Compound  Case  Theory  Remark  Transition-state energy relative to the neutral passivated site and a hole at the valence-band top of Si0.75Ge0.25 [eV]  Product-state energy relative to the isolated neutral passivated site and a hole at the top of the Si0.75Ge0.25 valence band [eV]
SiO2 on Si0.75Ge0.25(110) with the in-plane lattice parameter of the Si0.75Ge0.25 fixed to that of Si  Si dangling bond (backed by three Si, a centre of the Pb family) near the interface, 0.9 Å into the Si0.75Ge0.25 from interface 1, total charge +1, reaction: Si-H → bare Si + H in a nearby bond  HISS  one path at one site in one model; the same calculation in HSE06 missed its lab check  2.78  1.89